We ran DFT (r2SCAN) on PtMnFe2 in Fm-3m, no. 225 and found that its formation energy is -0.12 eV per atom.